Simulation summary

formula; space group; case; method; result
BiSbSeTe2; -; free-standing 2D crystal; DFT-PBEsol; lowest q = 0 optical phonon frequency ν_opt (minus sign if imaginary) 44.38 1/cm
DyTlVO4; P4/nmm, No. 129; -; PBE+U; volume 15.0 Å3/atom
hexagonal cesium magnesium trichloride; -; -; DFT (LDA); hole effective mass mh* harmonically averaged over directions 1.536 m0
SnGeSi6; Pm; +1.5% uniaxial strain along [010]; DFT-PBEsol; "strain energy 2.015 meV/atom; uniaxial stress (+ tensile, − compressive) 1.950 GPa"